vacuum-separated ZrO2 (001) slab containing 6 cation layers and constructed from the monoclinic structure (space group P21/c), 2×1 cell, bare, doped with 2 Sm for Zr and 1 O vacancy per 54 Å² cell, dopants in the outermost cation layer / PBEsol on r²SCAN+rVV10 geometries (remark: not checked against measurements) / Sm substitution energy, bixbyite-structure Sm2O3 consumed and monoclinic ZrO2 produced: -0.201 eV per Sm / E_vac offset change vs. undoped film (dopant-side face − far face): -1.29 eV